First-principles data

- ordered Hf0.5Zr0.5O2 in Pc, complex formed by a H interstitial defect and a H interstitial defect, polar orthorhombic phase, Hf and Zr in alternate (001) planes, charge -1, spin 1/2, about C1 symmetry: DD-PBE0 on HSE06 geometries (remark: this charge is never the stable one) total spin-up minus spin-down population of the H atoms 0.30 electrons, total spin-up minus spin-down population of the Hf atoms 0.04 electrons, total spin-up minus spin-down population of the O atoms 0.20 electrons, total spin-up minus spin-down population of the Zr atoms 0.46 electrons
- gaseous FeH2(CO)2, name: dicarbonyldihydridoiron: ωB97M-V//ωB97X-D3(BJ) (remark: not checked against measurements; unsure, as CCSD(T) disagrees; spin-contaminated) EA_adiab 1.43 eV
- elementary step Si2H6* + I* → SiH3SiH2* + HI* on hexagonal MoSi2(10-11) with Si termination: RPBE//rev-vdW-DF2 (remark: the surface itself rearranges) ETS − EIS, with the reactants adsorbed separately as the initial state 1.63 eV
- Mo (molybdenum) in Im-3m, freestanding 0.16 nm thick membrane with (100) surface orientation, made, 1 atomic layer: PBEsol on rescaled r2SCAN geometries (remark: the relaxation wasn't fully converged) DOS at EF 2.40 states/(eV atom)
- 4H-silicon carbide in P6_3mc, Co incorporated on the Si sublattice, 4H polytype, charge -2, spin 3/2, on the hexagonal site of Si, about C3v symmetry, nucleus: Si with 4 C at 1.82 to 1.91 Å, 3.07 Å from the atom with the most spin, mean of 6 alike: DD-PBE0 on HSE06 geometries (remark: the isotropic part lacks core polarization) isotropic hyperfine constant a(²⁹Si) -3.06 MHz, ²⁹Si dipolar hyperfine coupling T (A∥ = a_iso + 2T) -0.36 MHz
- wurtzite gallium nitride in P6_3mc, gallium–nitrogen divacancy, charge +3, spin 3/2, about Cs symmetry, nucleus: N with 3 Ga at 1.93 to 1.94 Å, with the most spin, mean of 3 alike: HSE06 (remark: a state with opposed spins is lower; the ground state is unsure) p contribution to the site's PAW-sphere spin magnetisation 0.547 electrons
- gas-phase dissociation MoCp(OMe)2⁺ → MoCp(OMe) + OCH3⁺ (rearranged): ωB97M-V//ωB97X-D3(BJ) (remark: not checked against measurements) D(0 K) 4.68 eV
- reaction Ru(cymene)(chd)* → Ru(cyclo[CH2CHCHCHCHCH])(cymene)* + H* on Ru(10-15), chd: 1,3-cyclohexadiene, cymene: p-cymene: r2SCAN+rVV10//rev-vdW-DF2 (remark: this method puts whole depositions too far uphill) ΔE of reaction with adsorbates at infinite separation -0.65 eV